Calculated properties

## N3Cl (Cmc21), at 2 GPa
HSE06+D3 results
theoretical electronic band gap: 3.68 eV